ZrO2 (P42/nmc), As_Zr | DD-RSH-CAM | distance between As and its nearest neighbor O in the +1 charge state 1.70 Å | As displacement from the ideal lattice site, charge state +1 0.00 Å | distance between As and its nearest neighbor O in the -1 charge state 1.78 Å | As displacement from the ideal lattice site, charge state -1 0.55 Å
the reaction CH3N(CH3)NH* → N(CH3)2* + NH* on N/Ti-terminated TiN(100) | RPBE//rev-vdW-DF2 (remark: not checked against measurements) | reaction energy for separately adsorbed reactants and products -0.79 eV
one H sitting in an O vacancy of amorphous In-Zn oxide having In:Zn = 1:2, defect charge 0, H bridging two Zn at 1.64 and 1.73 Å, H to nearest O 2.58 Å | r2SCAN (remark: a learned potential made the glass) | Bader charge of the hydrogen atom -0.41 e
OH-terminated α-cristobalite SiO2(101), 4.9 single SiOH/nm², reaction O-Hf(NEtMe)3* + HCOOH → O-Hf(NEtMe)2(O2CH)* + HNEtMe (co-reactant's ligand exchange; following O-H* + Hf(NEtMe)4 → O-Hf(NEtMe)3* + HNEtMe; the grafted Hf is bonded to one O and one OH of the surface), surface cell area 1.63 nm² | ωB97M-V//r²SCAN+rVV10 (remark: r2SCAN+rVV10 missed its lab check on barriers; a higher saddle may lie on the way; a lower path may exist; the saddle may be that of another motion) | activation energy with respect to the adsorbed reactant 0.57 eV | transition-state energy relative to the separated reactants -0.17 eV
amorphous Ga-Zn mixed oxide with a molar Ga-to-Zn ratio of 1:1, O atom (neighbours Ga at 1.83 Å (which has 4 O), Ga at 1.94 Å (5 O), Ga at 2.00 Å (5 O)), quenched, defect-free, sample ID 1 | r2SCAN (remark: not checked against measurements; a learned potential made the glass) | initial-state O 1s core-level shift (CLS) from the mean O binding energy in the defect-free film -0.07 eV
CoCp2 adsorbed on bare NiSi(010), in the setting Pnma, whose b is the shortest axis, adsorbed without dissociation, 0.89/nm² | vdW-DF2 (remark: partly dissociated, with a bond stretched by over 18%; the thin slab distorts; the surface is metastable, as it has a lower form) | closest bonding distance of adsorbate C to surface Si 2.00 Å
near-interface O vacancy with 2 N substituted for 2 O beside it, for amorphous HfO2 on amorphous In3GaZn2O8, in the amorphous HfO2, 0.1 Å away from interface 1 | TASK (remark: one site in one model; one charge is only metastable; the glass itself may hold the carrier; the defect moves or rebonds away from this site; includes a wider rearrangement of the stack; the same calculation in HSE06 missed its lab check) | (+1/0) charge transition level above the a-In3GaZn2O8 VBM -0.21 eV
RuAl (Pm-3m), isolated 0.75 nm thick (100) slab, 5 atomic planes, Al termination on each side, ordered O adsorption on the top surface at 5.6 atoms nm⁻² | r2SCAN (remark: not checked against measurements) | energy of adsorption per oxygen atom from 1/2 O2, negative when bound, neglecting zero-point vibrations -3.15 eV
aqueous Ti-O scission with the HF/H3O⁺ pair as the etchant (TiF3-OTi(OH)3 cluster for TiO2), 3 more waters included explicitly, 1 mol dm⁻³ etchant with its components already associated, metal first takes up the new ligand | ωB97M-V/SMD//B3LYP-D4 (remark: this method missed its lab check; the change with temperature is unreliable; the metal has fewer neighbors than in many solids, so may react far more easily than its film; the metal may hold too few waters; ωB97M-V's barriers on metals are below measured ones; forms with a further bridge, which can be much lower, were left out) | effective activation Gibbs energy at 80 °C (maximum rise above the lowest preceding minimum, reactants included) 41.1 kJ/mol | log10 of the Eyring rate constant per bond (s⁻¹) at 80 °C and 1 M preassociated etchant 6.8
TaC (Fm-3m), O_i, most favorable site, O 1-fold coordinated to C, μ_O referenced to H2O consumed and H2 formed | PBEsol on rescaled r²SCAN geometries (remark: not checked against measurements) | solution energy without ZPE correction 4.78 eV | heat of solution with the ZPE correction calculated in r2SCAN 4.60 eV
the gas-phase dissociative ionization e⁻ + BCl2(OH) → BCl(OH)⁺ + Cl + 2 e⁻ | B2GP-PLYP-D3(BJ)//ωB97X-D3(BJ) (remark: not checked against measurements) | minimum energy thermochemically required for the reaction at 0 K 12.09 eV
an O vacancy holding two H in amorphous Ga-Zn oxide (Ga:Zn = 2:1), mean over 3 sites with 2 Ga + 1 Zn around the site | HSE06 (remark: a learned potential made the glass; not checked against measurements) | lowest saddle-point energy relative to the initial site for one H hop between metals, q = 0 0.78 eV | lowest energy barrier for converting two metal-bonded hydrogen atoms into one metal-bonded hydrogen and a hydroxyl group in a single hop (charge state 0) 1.83 eV
interstitial H near the Si(001)/Si3N4 interface, depth 0.2 Å in Si (interface 2), bonded to 1 N in charge state +1 and to 1 Si in charge state -1 | r2SCAN (remark: one site in one model; shallow levels aren't counted; its depth differs with its charge) | q for all EF within the Si band gap 1 e
aqueous reaction of HOCl with Ge(GeH3)(OH)2-GeH3 (a model cluster for germanium) that oxidizes the Ge–Ge bond, explicit solvation by 3 extra waters, 1 molar etchant, oxidation in more than one elementary step | ωB97M-V/SMD//B3LYP-D4 (remark: this method missed its lab check; B3LYP-D4 and ωB97M-V disagree, so the saddle may be misplaced; ωB97M-V's barriers for Ge and SiGe are far above those from measured etch rates) | gas-phase electronic contribution to the activation free energy at 25 °C 49.6 kJ/mol | implicit solvation contribution to the free energy barrier at 25 °C -3.5 kJ/mol | ZPE contribution to ΔG‡ at 25 °C 4.5 kJ/mol | thermal correction to ΔH‡ at 25 °C (ZPE not included) 2.0 kJ/mol | entropy term (-TΔS) of the free energy barrier at 25 °C 51.2 kJ/mol
dissociation of SiCl3N(C(CH3)(NCH3))(CH3)* into Me-amd* and SiCl3* on Si-terminated CoSi2(111), Me-amd: N,N'-dimethylacetamidinate | harmonic transition-state theory on RPBE//rev-vdW-DF2 (remark: a lower, chelated state may have been missed; only an estimate, as no saddle converged; the reactant is unbound in this method, so this means little) | log10 of the forward rate coefficient in s⁻¹ at 200 °C 9.3 | log10 of the forward rate coefficient in s⁻¹ at 300 °C 10.4 | log10 of the forward rate coefficient in s⁻¹ at 400 °C 11.1
Ru(CH2CHCHCH2)(CO)2 + SiH4 → RuH(CH2CHCHCH2)(SiH3)(CO)2 (gas phase, oxidative addition) | CCSD(T)//ωB97X-D3(BJ) (remark: the same calculation in ωB97M-V missed its lab check on activation energies; a far lower saddle may exist; its basis overbinds saddles with such heavy atoms, so the barrier is probably too low) | enthalpy of the singlet transition state for step 2 of 2 relative to the separated reactants at 298 K -85.2 kJ/mol
aqueous [In(C2H3N3)(H2O)5]³⁺, octahedral, singlet, ligand bound by 1 ring N, protonated at ring N; ligand, in any protonation state: 1,2,3-triazole | ωB97M-V/SMD//B3LYP-D4 with no outer waters | partial charge on In from IAO population analysis 1.71 e | intrinsic atomic orbital charge on the 1,2,3-triazole ligand 0.32 e | average H2O ligand charge (IAO) 0.19 e | most positive H atomic charge (IAO) 0.450 e
gaseous Ru(C6H6)2, name: bis(benzene)ruthenium | r²SCAN-D4//ωB97X-D3(BJ) (remark: not checked against measurements; the ion is at best metastable) | anion vertical detachment energy (after anion rearrangement) 1.16 eV
(Mg, O)-codoped zb-GaN (Mg on 2.08% of cation sites, O on 2.08% of anion sites), zero stress, one Ga47MgN47O special quasirandom structure (SQS) | r2SCAN (remark: the same calculation in HSE06 missed its lab check) | theoretical bandgap energy (counting any defect levels) 2.13 eV
gaseous InMe(NEtMe), name: (ethylmethylamido)(methyl)indium | ωB97X-D3(BJ) | energy of zero-point vibrations 3.952 eV
W (Im-3m), randomly distributed H interstitials, defect-to-lattice-site ratio 12.0:100 | PBEsol | typical nearest-neighbor distance d(H–H) 2.97 Å | typical nearest-neighbor distance from H to W 1.83 Å | typical nearest-neighbor distance d(W–W) 2.69 Å
bare Ru(0001), reaction SiH(NMe2)3 → Si(NMe2)3* + H* (SiH(NMe2)3 = tris(dimethylamino)silane) at a full inhibitor layer of (dimethylamino)trimethylsilane (bound by SiMe3(NMe2) → SiC5H14N* + ½ H2; 1.9 per nm²), less one molecule per cell,, 1.57 nm² cell, gas at 10 Pa | transition-state theory on optB88-vdW//r²SCAN+rVV10 (remark: not checked against measurements; with estimated vibrations) | log10 of the probability of reaction per gas-surface collision at 250 °C 0.0
scandium at the [1-10] tilt Σ3 (112) symmetric coincidence-site-lattice grain boundary in BCC Mo, Mo-site substitution, d = 1.4 Å from the GB plane, GB area per solute 0.73 nm² | r2SCAN (remark: this method missed its lab check) | solute segregation energy, referenced to a substitutional site in bulk Mo (negative values favour segregation) 0.09 eV
amorphous Si3N4 with 4.3 NH2 and 4.3 NH per nm², reaction [C11H19O2]* + Mo(CO)6 → [C11H19O2]Mo(CO)5* + CO at a full inhibitor layer of 2,2,6,6-tetramethyl-3,5-heptanedione (enol) (bound by Hthd + NH2* → C11H19O2* + NH3; 1.7 per nm²), less one molecule per cell,, 1.16 nm² cell, gas at 10 Pa | transition-state theory on r²SCAN+rVV10 (remark: not checked against measurements; its edge-sharing tetrahedra may be unusually reactive; one patch of a glass that a learned potential made; the reference layer relaxed to a lower form; the slab has a lower form; with estimated vibrations) | log10 of the net turnover frequency in s⁻¹ at 150 °C, neglecting competing reactions -13.2 | log10 of the net turnover frequency in s⁻¹ at 250 °C, neglecting competing reactions -10.8 | log10 of the net turnover frequency in s⁻¹ at 350 °C, neglecting competing reactions -9.1
gas-phase reaction Pd(hfac)2 → Pd(hfac) + hfac, hfac: hexafluoroacetylacetonato | PBE0-D3(BJ) | r(Pd-O), leaving ligand, reactant geometry 1.975 Å | total Wiberg-Mayer bond order to the leaving ligand 0.80 | sum of Bader atomic charges over the leaving ligand in the reactant -0.52 e | vertical electronic dissociation energy (unrelaxed fragments) 400 kJ/mol
amorphous In-Ga-Zn oxide (In:Ga:Zn = 4:1:1), O atom (bonded to 3 In and 1 Zn; 2.88 Å from the defect) at an O vacancy (charge 0; the missing O was bonded to 2 In and 1 Ga; nearest metals In at 1.6 Å, In at 1.8 Å, Ga at 2.8 Å, In at 3.2 Å and In at 3.9 Å) | LAK on r²SCAN geometries (remark: such values missed their lab check; a learned potential made the glass; includes a lasting rearrangement of the glass) | ¹⁷O QCC (C_Q) 2.80 MHz
amorphous In-Zn mixed oxide with a molar In-to-Zn ratio of 1:3, In atom (with a share of the trapped electrons; neighbours O at 2.14, 2.20, 2.20, 2.23 and 2.31 Å; nearest metal Zn at 3.02 Å; 4.45 Å from the defect) at interstitial H (charge -1; as a hydroxyl; nearest metals Zn at 2.3 Å, Zn at 2.4 Å, In at 2.7 Å, Zn at 2.7 Å and Zn at 2.8 Å) | r2SCAN (remark: not checked against measurements; a learned potential made the glass; it may ionize in a larger cell; metals trap two of the electrons, and in HSE06 such forms are almost never as stable as charge +1; without the cell's charged background, about 0.2 eV higher per unit of positive charge; with the core hole its sign may differ) | initial-state In 1s core-level shift (CLS) from the mean In binding energy in the defect-free film 0.29 eV | initial-state In 1s core-level shift (CLS) from the same atom's binding energy in the pristine structure 0.40 eV
the aqueous cleavage of the Si-N bond of Si(NH2)2F-NHSiH3 (a cluster model of silicon nitride) by F⁻, 4 further explicit waters, etchant at 1 mol/L, associative path | ωB97M-V/C-PCM//B3LYP-D4 (remark: this method missed its lab check; in ωB97M-V/SMD it lies below a neighboring minimum, so is no barrier from that side) | ΔG(isolated reactants → H-transfer TS4) at 25 °C 43.5 kJ/mol
stack of hcp titanium (0001) topped by bcc molybdenum (110), layers bottom-up, 14:15 surface cells, max. strain 0.7%, close-packed directions parallel | LDA + Landauer transport (remark: the same calculation in r2SCAN missed its lab check; an idealized interface; may not be converged; its magnetic state is unsure) | spin-resolved specific resistance (spin up) 4.66 fΩ m² | specific resistance, ↓ spin channel only 4.66 fΩ m²
non-crystalline InGaZnO4, Zn atom (bonded to 4 O; 3.12 Å from the defect) at an O vacancy (charge 0; the missing O was bonded to 2 In and 1 Zn; nearest metals Zn at 1.7 Å, In at 1.8 Å, In at 2.2 Å, Zn at 2.7 Å and Zn at 3.1 Å) | HSE06 on r²SCAN geometries (remark: such values missed their lab check; a learned potential made the glass) | ⁶⁷Zn C_Q -35.4 MHz
hydroxylated m-HfO2(-111) with terminal and bridging OH coverages of 2.3 and 2.3 nm⁻², surface Hf atom (bonded to 6 O, and to O of the adsorbate; 1.6 Å below the adsorbate-free surface's top heavy atom) beside intact adsorbed SiMe3(OEt), at a coverage of 0.76/nm² | HSE06 ΔSCF on r²SCAN+rVV10 geometries (remark: its lab check passed, but had no case like this; its calibration, in a metal, may not carry over; less sure for a transition metal in a compound) | binding energy Eb of the hafnium 4f7/2 level with respect to the vacuum level of the surface without adsorbates (calibrated to one measured line) 21.66 eV
the gas-phase reaction CdI → Cd + I | PBE0-D3(BJ) | DH_298 (bond dissociation enthalpy) 109.6 kJ/mol | reaction entropy at 298 K and 1 bar 76 J/(mol K)